Calculated properties

crystal, space group, case, theory, remark, ⁹¹Zr dipolar hyperfine term T (A∥ = a_iso + 2T) [MHz]
hafnium zirconium oxide HfZrO4, Pc, "defect pair of Hf-site Ga and Hf-site Ta, polar orthorhombic phase, Hf and Zr in alternate (001) planes, charge -1, spin 1/2, about C1 symmetry, nucleus: Zr with 7 O at 2.08 to 2.29 Å, 3.39 Å from the atom with the most spin", r²SCAN on HSE06 geometries, hardly checked against measurements for such a metal; the isotropic part lacks core polarization; in a test radical the isotropic part was over 25% off the all-electron value, 0.73
m-ZrO2, -, "Zr-site Hg, charge -1, spin 1/2, about C1 symmetry, nucleus: Zr with 7 O at 2.06 to 2.29 Å, 2.11 Å from the atom with the most spin", DD-PBE0 on HSE06 geometries, this charge is never the stable one; the isotropic part lacks core polarization, -1.40
α-quartz SiO2, -, "defect pair of O-site S and Si-site Zr, charge -1, spin 1/2, about C1 symmetry, nucleus: Zr with 3 O at 1.97 to 2.00 Å and 1 S at 2.47 Å, part of the defect and with the most spin", DD-PBE0 on HSE06 geometries, "hardly checked against measurements for such a metal; the orbital term is left out, and may be large; the isotropic part lacks core polarization", -10.2
monoclinic HfO2, P2_1/c, "defect pair of Hf-site Ca and Hf-site Zr, charge -1, spin 1/2, about C1 symmetry, nucleus: Zr with 7 O at 1.95 to 2.30 Å, part of the defect, 3.83 Å from the atom with the most spin", r²SCAN on HSE06 geometries, this charge is never the stable one; the isotropic part lacks core polarization; in a test radical the isotropic part was over 25% off the all-electron value, -0.09
zircon (ZrSiO4), -, "defect pair of O-site N and an O vacancy, charge +2, spin 1/2, about Cs symmetry, nucleus: Zr with 6 O at 2.05 to 2.33 Å and 1 N at 2.23 Å, 2.23 Å from the atom with the most spin", r²SCAN on HSE06 geometries, the isotropic part lacks core polarization; in a test radical the isotropic part was over 25% off the all-electron value, 1.25
aluminum nitride AlN, -, "defect pair of Al-site Zr and interstitial N, charge +1, spin 1/2, about C1 symmetry, nucleus: Zr with 6 N at 2.03 to 2.66 Å, part of the defect, 2.06 Å from the atom with the most spin", HSE06, the isotropic part lacks core polarization, -2.41
alpha-Al2O3, R-3c, "Ca on Al's site next to Zr on Al's site, charge +1, spin 1/2, about C1 symmetry, nucleus: Zr with 6 O at 2.01 to 2.09 Å, part of the defect, 5.37 Å from the atom with the most spin", DD-PBE0 on HSE06 geometries, the isotropic part lacks core polarization, -0.06